Calculated properties

Within transition-state theory on ωB97M-V//r2SCAN+rVV10, the reaction O-H* + Hf(MeCp)2Me(OMe) → O-Hf(MeCp)2Me* + MeOH (Hf(MeCp)2Me(OMe) = methoxo(methyl)bis(methylcyclopentadienyl)hafnium) at a full inhibitor layer of bis(dimethylamino)dimethylsilane (bound by SiMe2(NMe2)2 + H* → SiC4H12N* + C2H7N; 2.1 per nm²), less one molecule per cell, on amorphous SiO2 with 4.1 OH per nm² (1.45 nm² cell, gas at 10 Pa) (remark: not checked against measurements; one patch of a glass that a learned potential made; the reference layer relaxed to a lower form; the slab has a lower form; with estimated vibrations) is found to have an Arrhenius activation energy of the reaction from the adsorbed state at 250 °C of 0.64 eV, a log k (base 10, k in s⁻¹) for the surface reaction from the adsorbed state at 250 °C of 5.0, a log10 of the backward rate constant (s⁻¹) at 250 °C of 10.2 and a base-10 logarithm of the reactive sticking coefficient, 250 °C of -4.7.

A Zn atom (bonded to 3 O and 1 H; to 4 O without the defect; 1.76 Å from the defect) at interstitial H (charge -1; as H on metal; nearest metals Zn at 1.6 Å, Zn at 1.8 Å, Zn at 2.8 Å, Zn at 3.2 Å and Ga at 3.3 Å) in amorphous Ga-Zn mixed oxide with a molar Ga-to-Zn ratio of 1:2 was studied in LAK on r2SCAN geometries (remark: such values missed their lab check; a learned potential made the glass; usually not the lowest form at this charge; includes a lasting rearrangement of the glass; the sign means little, as η is near 1), where its ⁶⁷Zn quadrupolar coupling constant C_Q equals -15.0 MHz.